## carbon interstitial (C_i) in the vicinity of the SiO2–4H-SiC(1-100) interface, host: amorphous SiO2, depth from interface 2: 1.0 Å, coordination at charge +2: 1 C + 3 Si, at charge -2: 1 C + 2 Si
TASK results
remark: one site in one model; one charge is only metastable; includes a wider rearrangement of the stack; the defect moves or rebonds away from this site; not converged with the cell's size; the same calculation in HSE06 missed its lab check
transition level above valence band of 4H-SiC (+1/0): -0.16 eV
transition level above valence band of 4H-SiC (0/-1): 3.79 eV